{"formula": "Cd2SSe", "sg": "P3m1", "case": "(11-20) surface, 8.6 Å film", "xc": "PBE+D3(BJ)", "remark": "doubtful: it includes the strain energy of another functional's geometry", "E_surf [J/m²]": 0.43}
{"formula": "In5N2P3", "sg": "Imm2, orthorhombic", "case": "(100) face, film 7.8 angstroms in thickness", "xc": "PET-OMAD-S (machine-learned potential)", "E_surf [J/m²]": 0.71}
{"formula": "InScN2", "sg": "Pna21", "case": "(010) surface, 10.6 Å film", "xc": "PBEsol", "E_surf [J/m²]": 1.53}
{"formula": "ScAgS2", "sg": "R3m, rhombohedral", "case": "(11-20) face, film 5.5 angstroms in thickness", "xc": "PBEsol", "E_surf [J/m²]": 0.64}